Computed values

We ran PBEsol on trigonal Nb4CP2N (space group P-3m1) and found that its elastic constant C33 is 389.2 GPa, its elastic constant C44 is 185.5 GPa, its Poisson's ratio (Hill average) is 0.272, its longitudinal speed of sound in a polycrystal is 7.569 km/s, its transverse speed of sound in a polycrystal is 4.237 km/s and its elastic Debye temperature is 593.8 K.